DFT results

Formula  System  Theory  Remark  Shortest Hf–O bond [Å]  Length of the longest hafnium–oxygen bond [Å]  Shortest Hf–F bond [Å]  Length of the longest hafnium–fluorine bond [Å]  Bond length between surface Hf and adsorbate Cl [Å]
fluorine-terminated m-HfO2(001) with a bridging F density of 7.6 nm⁻²  surface Hf atom (bonded to 4 O and 2 F, and to Cl of the adsorbate; 1.1 Å below the adsorbate-free surface's top heavy atom) beside intact adsorbed TiCl4, 0.95 nm⁻² coverage  r2SCAN+rVV10  one of several forms of this termination; the surface is metastable, as it has a lower form  2.01  2.24  2.08  2.12  2.60